We ran r2SCAN+D3(BJ) on the Cd4HgO5 (1 0 0) surface (No. 12) (t_film = 4.8 Å) and found that its ionization potential is 4.7 eV.

We ran HLE17 on a (110)-oriented slab of Al2SbBi (thickness of about 9 Å, with substitution of the outermost Bi by As) and found that its ionization potential is 6.0 eV.

When the BaCdOPo (11-20) surface (No. 186) (t_film = 4.5 Å) is calculated with PBEsol, the ionization potential is 4.5 eV.

When the YAuO (1 0 0) surface (No. 129) (t_film = 7.6 Å) is calculated with HSE06, the ionization potential is 4.0 eV.

When a (10-11)-oriented slab of Rb2HfCl6 (approx. thickness: 12 Å, orientation: {111} (parent cubic basis)) is calculated with HSE12, the ionization potential is 8.1 eV.

We ran PBEsol+D3(BJ) on the Mg2Cd3Te5 (1 0 0) surface (No. 119) (t_film = 9.2 Å) and found that its ionization potential is 5.5 eV.

We ran r2SCAN on the GaAl2B2As5 (11-20) surface (No. 160) (t_film = 7.5 Å) and found that its ionization potential is 5.4 eV.

We ran PBEsol+D3(BJ) on a sheet of Sb2SSeI2 (Pm) (1 layer) (remark: doubtful) and found that its ionization potential is 5.8 eV.

When the KScTi2O6 (0 0 1) surface (No. 15) (t_film = 5.9 Å) is calculated with EV93, the ionization potential is 5.2 eV.

We ran HSE06 on the K2VCl3F (0 1 0) surface (No. 71) (t_film = 7.3 Å) (remark: not the ground state) and found that its ionization potential is 4.2 eV.

When the SrCaGe (1 0 0) surface (No. 129) (t_film = 22.0 Å) is calculated with PBEsol+D3(BJ), the ionization potential is 2.9 eV.

When the (11-20) surface of BeHgS2 (R3m) (9.3 Å film) is calculated with HSE12, the ionization potential is 6.4 eV.